formula, symmetry, system, method, vacuum work function [eV]
IrSn2(111) slab, Fm-3m, film 3.7 angstroms in thickness, PBEsol, 4.33
WP2, C2/m, "(100) surface, 7.4 Å film", r2SCAN, 4.79
Se4TiZr, P2/m, "2D sheet, layer number N = 1", PBE+D3(BJ), 5.25
AgCo2LiO4(010) slab, C2/m, film 4.3 angstroms in thickness, PBE, 4.34